{"formula": "PaY2Tl2Se6", "sg": "C2/m", "xc": "HSE06", "calculated band-gap energy [eV]": 2.18}
{"formula": "ZnCaSb2", "sg": "Pnma", "xc": "HSE06", "calculated band-gap energy [eV]": 0.00}
{"formula": "Hf2ON2", "sg": "P1", "xc": "r²SCAN", "calculated band-gap energy [eV]": 2.38}
{"formula": "SnPbZn2Cs4", "sg": "Amm2", "xc": "r²SCAN", "calculated band-gap energy [eV]": 0.86}
{"formula": "Ti3MgSr4O12", "sg": "Im-3m", "xc": "HSE06", "calculated band-gap energy [eV]": 0.00}
{"formula": "vacancy-ordered double perovskite cesium hexabromotitanate", "xc": "r2SCAN+rVV10", "calculated band-gap energy [eV]": 1.80, "experimental value": "band gap 1.82 eV"}
{"formula": "C2H2BrN3Zn", "sg": "P21/c", "xc": "HSE06", "calculated band-gap energy [eV]": 5.83}
{"formula": "PbIr2Ce2", "sg": "P4/mbm", "xc": "r²SCAN", "calculated band-gap energy [eV]": 0.00}